Computed values

## PdGaO$_2$ (space group #166), (10-10) surface, film 8.4 angstroms in thickness
DFT-PBEsol results
surface energy: 1.7 J/m²

## Hf$_3$NbCN$_2$ (space group #107), (100) surface, film 6.7 angstroms in thickness
r2SCAN+SOC results
remark: doubtful: it includes the strain energy of another functional's geometry
surface energy: 1.7 J/m²

## RbO$_2$F$_2$ (space group #12), (010) surface, film 6.6 angstroms in thickness
DFT (r2SCAN) results
remark: doubtful: it includes the strain energy of another functional's geometry
surface energy: 0.1 J/m²

## BaMoSbO6 (space group P312), (11-20) surface, 10.8 Å film
r2SCAN+D3(BJ)-ATM results
surface energy: 0.7 J/m²

## LaRh$_2$SbAs (space group #129), (100) surface, film 6.6 angstroms in thickness
DFT (r2SCAN) results
surface energy: 1.2 J/m²

## ordered InP$_{0.5}$Sb$_{0.5}$ (space group #164), (10-10) surface, film 6.9 angstroms in thickness
DFT-PBEsol results
surface energy: 0.5 J/m²

## TlMnSbI$_6$ (space group #149), (11-20) surface, film 3.8 angstroms in thickness
r2SCAN+rVV10 results
remark: doubtful: it includes the strain energy of another functional's geometry
surface energy: 0.2 J/m²

## ordered Sc$_2$CS$_{0.5}$Se$_{0.5}$ (space group #187), (11-20) surface, film 3.4 angstroms in thickness
DFT-PBEsol results
surface energy: 1.3 J/m²

## Ca$_2$MgAg$_3$ (space group #164), (10-10) surface, film 8.7 angstroms in thickness
hybrid DFT (HSE06) results
remark: doubtful: it includes the strain energy of another functional's geometry
surface energy: 0.7 J/m²

## Ta$_6$Mo$_5$Co (space group #71), (001) surface, film 6.7 angstroms in thickness
hybrid DFT (HSE06) results
remark: doubtful: it includes the strain energy of another functional's geometry
surface energy: 3.0 J/m²

## ordered In$_{0.5}$Al$_{0.5}$P$_{0.5}$Sb$_{0.5}$ (space group #160), (11-20) surface, film 6.3 angstroms in thickness
DFT (r2SCAN) results
surface energy: 0.5 J/m²

## Ta3Pd (space group Cmmm), (100) surface, 5.2 Å film
mBEEF results
remark: doubtful: it includes the strain energy of another functional's geometry
surface energy: 2.5 J/m²

## SrPd$_2$Au$_4$ (space group #139), (100) surface, film 3.5 angstroms in thickness
HISS results
remark: doubtful: it includes the strain energy of another functional's geometry
surface energy: 1.1 J/m²

## RhPd$_4$Ni$_4$ (space group #139), (110) surface, film 11.2 angstroms in thickness
HSE12 results
remark: doubtful: it includes the strain energy of another functional's geometry
surface energy: 0.7 J/m²

## Sc6C2Bi3 (space group I4/mmm), (101) surface, 13.0 Å film
DFT-PBEsol results
surface energy: 1.0 J/m²

## NaScS$_2$ (space group #166), (11-20) surface, film 7.4 angstroms in thickness
hybrid DFT (HSE06) results
surface energy: 0.8 J/m²

## Sr$_2$IrO$_3$ (space group #71), (100) surface, film 3.6 angstroms in thickness
DFT (r2SCAN) results
surface energy: 1.0 J/m²

## Hg5SeTe4 (space group Cm), (010) surface, 9.1 Å film
vdW-DF3-opt2 results
remark: doubtful: it includes the strain energy of another functional's geometry
surface energy: 0.2 J/m²

## CaTlSbCl6 (space group P312), (11-20) surface, 7.0 Å film
DFT (r2SCAN) results
surface energy: 0.2 J/m²

## Ca$_8$PtIn$_2$ (space group #12), (001) surface, film 20.2 angstroms in thickness
r2SCAN+SOC results
remark: doubtful: it includes the strain energy of another functional's geometry
surface energy: 0.7 J/m²

## ordered Hg$_{0.2}$Zn$_{0.8}$S$_{0.2}$Te$_{0.8}$ (space group #44), (100) surface, film 4.3 angstroms in thickness
hybrid DFT (HSE06) results
surface energy: 0.2 J/m²

## LaAg$_2$Al$_2$ (space group #139), (100) surface, film 9.0 angstroms in thickness
HSE12s results
remark: doubtful: it includes the strain energy of another functional's geometry
surface energy: 1.2 J/m²

## Ag$_3$AsS$_4$ (silver tetrathioarsenate) (space group #121), (100) surface, film 5.6 angstroms in thickness
DFT-PBEsol results
surface energy: 0.4 J/m²

## Sr$_4$SnP (space group #123), (101) surface, film 8.7 angstroms in thickness
MS-B86bl results
remark: doubtful: it includes the strain energy of another functional's geometry
surface energy: 0.4 J/m²